PET-OMAD-S (machine-learned potential) predicts that O₈PSr₃V in R3m has a VRH shear modulus G of 41.49 GPa, a VRH Young's modulus of 107.6 GPa, a highest zone-center phonon frequency of the computed cell of 998.5 1/cm, a Sr₃V₂O₈–Sr₃P₂O₈ mixing energy (R3̄m endmembers as reference) of 6.695 meV atom⁻¹, a Hill-averaged Poisson ratio of 0.297 and a polycrystalline longitudinal sound velocity of 5.614 km/s.